{"compound": "amorphous In-Ga-Zn-O (In:Ga:Zn = 2:1:1)", "system": "O atom (neighbours Zn at 1.95 Å (which has 4 O), In at 2.22 Å (5 O), In at 2.22 Å (6 O), Zn at 2.34 Å (5 O)), quenched, defect-free, sample ID 4, 1 eV broadening applied, energy calibrant: measured ZnO peak", "method": "r2SCAN with a full core hole", "remark": "such values missed their lab check; a learned potential made the glass", "onset of the O K-edge absorption (where the cross-section reaches 0.25 Mb) [eV]": 531.68, "centroid of the O K-edge absorption (over 528 to 548 eV) [eV]": 537.71, "peak energy of the O K-edge absorption (1st of 2 peaks) [eV]": 533.5, "peak energy of the O K-edge absorption (2nd of 2 peaks) [eV]": 537.7}
{"compound": "a-InGaZnO4 (low density, 5.24 g/cc)", "system": "Zn atom (neighbours O at 1.97, 2.03, 2.05 and 2.10 Å; H at 1.76 Å; nearest metal Ga at 3.12 Å; 1.76 Å from the defect) at interstitial H (charge 0; as H on metal; nearest metals Zn at 1.7 Å, Zn at 1.8 Å, In at 3.0 Å, Zn at 3.1 Å and Ga at 3.5 Å)", "method": "LAK on r2SCAN geometries", "remark": "a learned potential made the glass; the structure isn't a minimum in HSE06; this form is never the stable one in HSE06", "net s spin on the atom (in its PAW sphere) [electrons]": -0.014, "net p spin on the atom (in its PAW sphere) [electrons]": -0.007, "net d spin on the atom (in its PAW sphere) [electrons]": 0.085}
{"compound": "non-crystalline In-Ga oxide of metal composition In:Ga = 1:5", "system": "Ga atom (neighbours O at 1.87, 1.88, 1.91, 1.91 and 2.09 Å; nearest metal Ga at 2.86 Å; 4.74 Å from the defect) at an O vacancy holding one H (charge 0; as H on metal; the missing O was bonded to 3 Ga; nearest metals Ga at 1.9 Å, Ga at 1.9 Å, Ga at 2.0 Å, Ga at 3.1 Å and Ga at 3.6 Å)", "method": "r2SCAN", "remark": "not checked against measurements; a learned potential made the glass; this method's Ga and In couplings were 30 to 70% too small in two measured radicals; the isotropic part lacks core polarization; this form is never the stable one in HSE06", "isotropic ⁶⁹Ga hyperfine coupling [MHz]": 86.7, "principal ⁶⁹Ga hyperfine value (smallest in size) [MHz]": 85.2, "principal ⁶⁹Ga hyperfine value (middle in size) [MHz]": 85.9, "principal ⁶⁹Ga hyperfine value (largest in size) [MHz]": 88.8}
{"compound": "the reaction cyclo[CCCHCHCHCH]* → CCHCHCHCHC* on Rh(111)", "method": "RPBE//rev-vdW-DF2", "remark": "the barrier may be too low, as DFT didn't follow the whole path", "activation barrier from the adsorbed reactant [eV]": 0.80}
{"compound": "hexagonal TaN", "space_group": "No. 187", "system": "WC-type, uniaxial tension along [10-10], other stress components relaxed", "method": "r2SCAN", "transverse strain (perpendicular to the load and to [-12-10], at 1% tensile strain) [%]": -0.1, "transverse strain (perpendicular to the load and to [-12-10], at 2.5% tensile strain) [%]": -0.3, "transverse strain (perpendicular to the load and to [-12-10], at 5% tensile strain) [%]": -0.6, "transverse strain (perpendicular to the load and to [-12-10], at 7.5% tensile strain) [%]": -0.9, "transverse strain (perpendicular to the load and to [-12-10], at 10% tensile strain) [%]": -1.1, "transverse strain (perpendicular to the load and to [-12-10], at 12.5% tensile strain) [%]": -1.3}
{"compound": "aqueous oxidation of the Si-Si bond of Si(OH)3-SiH3 (a cluster model of silicon) by H2O2 with F⁻", "system": "stepwise oxidation mechanism, with 3 additional explicit waters, etchant as a preformed complex at 1 M", "method": "ωB97M-V/SMD//B3LYP-D4", "remark": "this method missed its lab check", "electronic energy of the reactant complex relative to the separated reactants [kJ/mol]": -53.2, "electronic energy of the first transition state relative to the separated reactants (Si-O forms and 2 H transfers) [kJ/mol]": -1.2, "electronic energy of the intermediate relative to the separated reactants (adduct) [kJ/mol]": -13.8, "electronic energy of the second transition state relative to the separated reactants (Si-O forms, Si-Si breaks, O-O breaks and H transfer) [kJ/mol]": 25.6, "electronic energy of the product complex relative to the separated reactants [kJ/mol]": -611.8}
{"compound": "gas-phase reaction Hf(N(CH3)2)4 + SiH3NHSiH3 → Hf(N(SiH3)2)(N(CH3)2)3 + HN(CH3)2", "system": "second reactant: a molecular model of an imide bridge; surface modeled: silicon nitride", "method": "ωB97X-D3(BJ)", "Hf-N distance (reacting bond in the first reactant) [Å]": 2.05, "Hf-N Mayer bond order (reacting bond in the first reactant)": 1.04, "Hirshfeld charge on the Hf in the first reactant [e]": 0.70, "H-N distance (reacting bond in the second reactant) [Å]": 1.01, "H-N Mayer bond order (reacting bond in the second reactant)": 0.91}
{"compound": "a single Cu adatom on Ir(111) under 1.5% of biaxial compression", "method": "RPBE", "remark": "not checked against measurements", "hopping diffusion barrier in the easiest direction [eV]": 0.129}
{"compound": "non-crystalline In-Zn oxide of metal composition In:Zn = 1:2", "system": "O atom (bonded to 2 In and 1 Zn; 3.78 Å from the defect) at interstitial H (charge +1; as a hydroxyl; nearest metals Zn at 2.5 Å, In at 2.5 Å, In at 2.7 Å, In at 2.7 Å and In at 2.8 Å)", "method": "r2SCAN", "remark": "not checked against measurements; a learned potential made the glass; without the cell's charged background, about 0.2 eV higher per unit of positive charge; with the core hole its sign may differ", "initial-state O 1s binding-energy shift (relative to its element's mean in the defect-free film) [eV]": -0.32, "initial-state O 1s binding-energy shift (relative to the same atom without the defect) [eV]": 0.05}
{"compound": "thermal ALD of NiSi on Ni/Si-terminated NiSi(111) from NiCp(NO), then SiCl4, then H2", "system": "doses: 10 Pa for 2 s then 100 Pa for 10 s then 100 Pa for 10 s, with 5 s purges", "method": "a mean-field microkinetic model on rev-vdW-DF2 (worse than guessing on published processes)", "remark": "this model missed its lab check; the model has no sink for the precursor's carbon, so any that stays limits growth; saturation is unsure, as dense layers rebuild the surface; no growth of NiSi, with solid Si3N4 favoured; that may be false, as this functional puts deposition too far uphill; not yet steady", "net Ni growth per cycle (100 °C) [atoms/nm²]": 0.0052, "net Si growth per cycle (100 °C) [atoms/nm²]": 0.00}
{"compound": "gas-phase ion-pair formation e⁻ + GaH3(PMe3) → GaH3⁻ + PMe3⁺ + e⁻", "method": "CCSD(T)//ωB97X-D3(BJ)", "remark": "not checked against measurements", "thermochemical threshold energy at 0 K [eV]": 8.55}
{"compound": "isolated neutral Zn–Kr atom pair", "system": "lowest-energy electronic solution found, interaction potential in units of the bare nucleus–nucleus Coulomb energy", "method": "scalar-relativistic r2SCAN", "remark": "not checked against measurements", "screening function (0.6 Å apart)": 0.0377, "screening function (0.7 Å apart)": 0.0251, "screening function (0.8 Å apart)": 0.0163, "screening function (0.9 Å apart)": 0.0110, "screening function (1 Å apart)": 0.00769, "screening function (1.1 Å apart)": 0.00550}
{"compound": "freestanding (011)-oriented monoclinic HfO2 (P21/c) thin film with a thickness of 8 cation layers", "system": "37 Å² surface cell, 5 H2O added to each of the top and bottom faces", "method": "r2SCAN+rVV10", "remark": "not checked against measurements; some molecules are loosely bound and turn easily; sensitive to the arrangement of H; the k-mesh can miss a band edge", "ionisation energy (mean of both faces) [eV]": 5.48, "electron affinity (mean of both faces) [eV]": 0.80, "calculated band gap (counting any surface states) [eV]": 4.7}
{"compound": "gas-phase dissociative ionization e⁻ + BMe(OEt) → B(OEt) + CH3⁺ + 2 e⁻", "method": "B2GP-PLYP-D3(BJ)//ωB97X-D3(BJ)", "remark": "not checked against measurements", "thermochemical threshold energy at 0 K [eV]": 12.16}
{"compound": "OH-terminated amorphous Ta2O5 (4.7 OH nm⁻²)", "system": "bis(ethylcyclopentadienyl)ruthenium adsorbed on a full inhibitor layer of acetic acid (bound by AcOH + OH* → C2H3O2* + H2O; 3.9 per nm²), less one molecule per cell,, 1.27 nm² periodic slab, gas held at 10 Pa", "method": "transition-state theory on r2SCAN+rVV10", "remark": "not checked against measurements; one patch of a glass that a learned potential made; the slab has a lower form; with estimated vibrations", "log10 of the equilibrium fractional coverage by the intact molecule, ignoring reactions (250 °C)": -1.6}
{"compound": "bare AlN(10-10)", "system": "C atom (in CH3AlCl; bonded to 3 H and Al) of reacted AlMe2Cl (split into CH3AlCl (on Al and N) and CH3 (on Al)), coverage 1.08 per nm²", "method": "r2SCAN ΔSCF on r2SCAN+rVV10 geometries", "remark": "its lab check passed, but had no case like this; other products may be lower", "core-level C 1s binding energy (from the vacuum level of the adsorbate-free surface, calibrated to one measured line) [eV]": 288.36}
{"compound": "reaction Ti(CH3CH(CH2)CH3)(N(CH3)2)2Cl* → Ti(CH3C(CH2)CH3)(N(CH3)2)2Cl* + H* on Al-terminated Al3Ti(110)", "method": "RPBE//rev-vdW-DF2", "remark": "further bonds break past the saddle", "activation barrier from the adsorbed reactant [eV]": 1.11}
{"compound": "Ge-doped t-Hf0.5Zr0.5O2 (P42/nmc, 6.25% Ge on cation sites)", "system": "in-plane cell vectors of the polar phase's (111) plane scaled by +1% biaxial strain, own orientation of lowest energy, one special quasi-random Hf15Zr15Ge2O64 cell", "method": "r2SCAN+rVV10", "remark": "this method missed its lab check; the tetragonal cell is distorted, and is tetragonal only on average", "energy relative to the polar Pca21 film [meV per formula unit]": 1.9}
{"compound": "Si(100)-(2×1), with one H on each dimer atom", "system": "etch step (*O)(*Si)(*SiH)SiF + HF(g) + H2O(g) → (*O)(*Si)SiF2 + *SiH2 + H2O(g) (HF breaking the Si-Si dimer bond, with H2O as the proton's relay; O inserted in one of its back bonds), 1.18 nm² cell", "method": "ωB97M-V//r2SCAN+rVV10", "remark": "r2SCAN+rVV10 missed its lab check on barriers", "activation barrier (from the adsorbed state) [eV]": 1.22, "transition-state energy (relative to the separated reactants) [eV]": 0.34, "reverse barrier (from the adsorbed products) [eV]": 2.58}
{"compound": "thermally activated ALD of molybdenum on Mo(110) with [MoH2(η5-C5H5)2] in the first half-cycle and CH3CH(CH3)OH in the second", "system": "doses: 10 Pa for 2 s then 100 Pa for 10 s, with 5 s purges", "method": "a mean-field microkinetic model on optB88-vdW//rev-vdW-DF2 (worse than guessing on published processes)", "remark": "this model missed its lab check; the model has no sink for the precursor's carbon, so any that stays limits growth; no growth of Mo, with solid C favoured; that may be false, as this functional puts deposition too far uphill", "net Mo growth per cycle (100 °C) [atoms/nm²]": 0.00, "net Mo growth per cycle (200 °C) [atoms/nm²]": 0.00, "net Mo growth per cycle (300 °C) [atoms/nm²]": 0.00, "net Mo growth per cycle (400 °C) [atoms/nm²]": 0.00}
{"compound": "AlH2I_ad → AlH2_ad + I_ad on Al-terminated γ-TiAl (110)", "method": "harmonic transition-state theory on optB88-vdW//rev-vdW-DF2", "remark": "the same calculation in rev-vdW-DF2 missed its lab check on barriers", "log10 of the backward rate constant in s⁻¹ (300 °C, per site at unit coverages)": 11.9, "log10 of the reaction probability per collision from the gas (300 °C)": 0.0}
{"compound": "gaseous c-C6H12", "system": "name: cyclohexane", "method": "r2SCAN-D4//ωB97X-D3(BJ)", "adiabatic ionization energy [eV]": 9.24}
{"compound": "bilayer of α-In2Se3 (fourfold side up) on α-In2Se3 (fourfold side down) in AbBcA AcBbA stacking", "system": "biaxially strained by -1%, stacking written from the bottom layer up, anion sites capitalized", "method": "optB86b-vdW", "remark": "not checked against measurements; a layer's own planes slip at some shifts, so it may keep its form only by symmetry; sensitive to the choice of valence shells", "energy relative to AbBcA BaCcB stacking [meV per unit cell]": 105.82, "interlayer spacing between the facing atomic planes [Å]": 3.772}
{"compound": "gas-phase reaction SiH3(NMe2) → SiH2(NMe2) + H", "method": "a collision-limit estimate on ωB97M(2)//PBE0-D3(BJ)", "remark": "not checked against measurements", "log10 of an upper bound on the high-pressure rate constant in s⁻¹ (200 °C)": -24.6, "log10 of an upper bound on the high-pressure rate constant in s⁻¹ (300 °C)": -17.4, "log10 of an upper bound on the high-pressure rate constant in s⁻¹ (400 °C)": -12.3}